crystal	symmetry	case	functional	remark	result	lab value
the reaction HCO* → CH* + O* on Al/Rh-terminated RhAl(110)	-	-	harmonic transition-state theory on r2SCAN+rVV10//rev-vdW-DF2	the same calculation in rev-vdW-DF2 missed its lab check on barriers	log10 k_fwd (s⁻¹) at 200 °C 1.1; log10 k_fwd (s⁻¹) at 300 °C 3.1; log10 k_fwd (s⁻¹) at 400 °C 4.6; log10 of the reverse rate coefficient in s⁻¹ per surface site at 300 °C, for unit coverages of the reacting species 0.4	-
fluorinated monoclinic HfO2(-111), with 18.3 F per nm²	-	reaction Hf(hfac)2* + 2 F* → Hf vacancy + HfF2(hfac)2(g) at a top Hf atom (originally bonded to already come out onto the surface, 6.3 Å from its site, and has 6 F), in a rebuilt form of the surface, 1.31 nm² cell	ωB97M-V//r2SCAN+rVV10	not checked against measurements; crowded by its periodic images; the surface has many rebuilt forms, and lower ones may exist; the surface is metastable, as it has a lower form	energy cost of releasing the etch product from the surface into the gas phase 3.93 eV	-
clean Mo(110)	-	MoCl5 adsorbed on a full inhibitor layer of 3-hexyne (bound by hexyne → C6H9* + ½ H2; 3.3 per nm²), less one molecule per cell,, 1.54 nm² of surface per supercell	optB88-vdW//r2SCAN+rVV10	not checked against measurements	molecular ΔE_ads (negative for binding) -4.46 eV	-
(101)-oriented α-cristobalite SiO₂ with a single-silanol surface concentration of 4.9 × 10¹⁴ cm⁻²	-	N atom (in C8H21HfN2O; bonded to 2 C and Hf; one of 2 alike) of the adsorbed product of the step O-Hf(NEt2)3* + H2O → O-Hf(NEt2)2(OH)* + HNEt2 (earlier: Hf(NEt2)4 binds at O-H and loses NEt2 as HNEt2), coverage 0.61 × 10¹⁴ cm⁻²	r2SCAN ΔSCF on r2SCAN+rVV10 geometries	its lab check passed, but had no case like this; the product may have lower forms	E_B(N 1s) (adsorbate-free surface E_vac = 0, calibrated to one experimental line) 402.57 eV	-
β-phase PbF₂(111)	-	reaction Pb* + F* + Hhfac(g) → Pb(hfac)* + HF(g) at a top Pb atom (originally bonded to 7 F), periodic surface cell, 1.35 nm² in area	rev-vdW-DF2//r2SCAN+rVV10	not checked against measurements	ΔE_rxn for the ligand-uptake step 0.05 eV	-
gas-phase dissociative electron attachment e⁻ + SiCl3(NEtMe) → SiCl2(NEtMe)⁻ + Cl	-	-	ωB97M-V//ωB97X-D3(BJ)	not checked against measurements	thermochemical onset at 0 K 2.42 eV	-
single N₂ molecule on freestanding graphene with a pore formed by removing one six-carbon ring and substituting N for the 6 edge atoms	-	in its physisorption well on the way out	r2SCAN+rVV10	-	vertical distance from the center of mass (COM) to the sheet's midplane 2.07 Å; in-plane separation between the molecular center of mass (COM) and the center of the defect 0.08 Å; acute angle between the molecule's axis and the sheet's normal 6 degrees; charge carried by the molecule according to Bader partitioning -0.02 e; shortest distance from the molecule's N to the sheet's N 3.21 Å; N-N bond length in the molecule 1.100 Å	-
W(CO)₅ + NH₃ → WH(NH₂)(CO)₅ (gas phase, oxidative addition)	-	-	ωB97X-D3(BJ)	-	W partial charge in the first reactant (Hirshfeld scheme) 0.13 e; length of the reacting N–H bond in the second reactant 1.01 Å; Mayer's bond order for the reacting nitrogen-hydrogen bond in the second-listed reactant 1.00; N Hirshfeld charge (reactant 2) -0.33 e	-
polar orthorhombic (Pca21) Hf0.5Zr0.5O2 with Sc on 18.8% of the cation sites and compensating vacancies on 4.69% of the O sites	-	stress-free, one quasi-random Hf13Zr13Sc6O61 cell	DFT (r2SCAN)	the polar phase is strongly distorted; a more distorted form of the stress-free polar phase is lower; linear only in small fields	direction-averaged clamped-strain static permittivity 30.5; static dielectric tensor component ε_11 at fixed strain, with 1 along the long axis a 23.4; κ along b (static, fixed strain) 27.4; low-frequency dielectric constant along [001], the polar axis, at constant strain 40.8	-
zincite (ZnO)	-	interstitial silver atom	DD-RSH-CAM	a lower state may be missing; less sure for a partly filled d or f shell; the host's gap may be too wide; this method missed its lab check	E(2+/+) - E_VBM 0.64 eV; E_CBM - E(2+/+) 3.30 eV	-
gas-phase reaction [Zn(SMe)2]2 → 2 Zn(SMe)2	-	-	a collision-limit estimate on CCSD(T)//PBE0-D3(BJ)	not checked against measurements	upper-limit estimate of log10(k_∞ / s⁻¹) at T = 200 °C 4.1; upper-limit estimate of log10(k_∞ / s⁻¹) at T = 300 °C 6.8; upper-limit estimate of log10(k_∞ / s⁻¹) at T = 400 °C 8.6	-
Pd₂Al₃	P3̄m1	chemical (antisite) disorder, LRO parameter 0.00, ordered = 1, random = 0	r2SCAN on PBEsol geometries	the lattice partly rebuilt itself on relaxing; a cell changed shape, which a film might not allow; not fully relaxed	electronic density of states at the Fermi energy, N(E_F) 0.27 states/(eV atom); energy per atom relative to the perfect crystal 0.246 eV atom⁻¹	-
zinc-blende InP	F-43m	Ni on In's site	r2SCAN+rVV10 with HSE06 band edges	less sure for a partly filled d or f shell; this method missed its lab check	E(0/-) - E_VBM 0.61 eV; E_CBM - E(0/-) 0.81 eV	InP (F-43m): defect level above the valence band 0.48 eV (for Ni, first acceptor, substitutional, DLTS)
aqueous oxidation of the Si-As bond of SiH2(OH)-AsH2 (a cluster model of arsenic-doped silicon) by H2O2	-	multistep oxidation in 1 M etchant with 3 extra explicit solvent waters	ωB97M-V/C-PCM//B3LYP-D4	this method missed its lab check	ΔG(separated reactants → reactant complex) at 25 °C 28.1 kJ/mol; free energy ΔG of the reaction intermediate referenced to infinitely separated reactants (adduct, 25 °C) 69.7 kJ/mol; Gibbs energy of the second transition state relative to the separated reactants (As-O forms, Si-As breaks, O-O breaks and 2 H transfers, 25 °C) 102.6 kJ/mol; ΔG of the product complex vs. separated reactants (25 °C) -362.8 kJ/mol	-
pristine surface of amorphous InGaZnO₄	-	surface Zn atom (bonded to 3 O, and to Cl of the adsorbate; 1.5 Å below the adsorbate-free surface's top heavy atom) beside reacted Cl2 (split into Cl (on Zn) and Cl (on O and Zn)), coverage 0.86 × 10¹⁴ cm⁻²	PBEsol ΔSCF on r2SCAN+rVV10 geometries	its lab check passed, but had no case like this; one small patch, and a learned potential made the glass; its calibration, in a metal, may not carry over; other products may be lower	E_B(Zn 2p3/2) (adsorbate-free surface E_vac = 0, calibrated to one experimental line) 1027.36 eV	-
amorphous In-Ga-Zn oxide (In:Ga:Zn = 3:1:2)	-	O atom (neighbours Zn at 1.98 Å (which has 4 O), In at 2.16 Å (5 O), In at 2.17 Å (6 O), In at 2.59 Å (5 O)), defect-free, quenched sample 2, 1 eV broadening, energy scale calibrated to ZnO's measured peak	r2SCAN with half a core hole	not checked against measurements; a learned potential made the glass	peak absorption cross section at the oxygen K edge (1st peak out of 4) 0.69 Mb; O K-edge XAS intensity at the top of peak 2 of 4 (as a cross section) 0.71 Mb; O K-edge XANES intensity at the top of peak 3 of 4 (as a cross section) 1.08 Mb; photoabsorption cross-section σ at O K-edge peak 4 of 4 0.47 Mb	-